DFT results

a (110)-oriented tetragonal RuNi4Al5 surface in P4/mmm, tetragonal (8.2 Å film) was studied in r2SCAN+rVV10, where its DOS near EF (about ±0.2 eV) equals 0.545 states/eV per atom.

The (010) surface of Mn2Co3Si in Cmmm (17.9 Å film) was studied in HISS, where its DOS near EF (about ±0.2 eV) equals 0.200 states/eV per atom, its spin polarisation in the vicinity of the Fermi level equals 29.27 % and its largest atomic spin magnetic moment equals 4.118 μ_B.

Within v2-sregTM, tetragonal Pt2Ag3 in I4/mmm, tetragonal is found to have a DOS near EF (about ±0.2 eV) of 0.435 states/eV per atom.

Within rev-vdW-DF2, a (010)-oriented orthorhombic Ta4Ga2N surface in Pbam, orthorhombic (14.7 Å film) is found to have a DOS near EF (about ±0.2 eV) of 0.529 states/eV per atom.